CaCu4Zn4 intermetallic (space group I4/m), (100) face, film 8.2 angstroms in thickness by vdW-DF-cx → density of electronic states g(E) within roughly 0.2 eV on either side of the Fermi level 0.329 states/eV per atom
IrAg2CuAl4 intermetallic (space group P3m1) by r²SCAN → density of electronic states g(E) within roughly 0.2 eV on either side of the Fermi level 0.223 states/eV per atom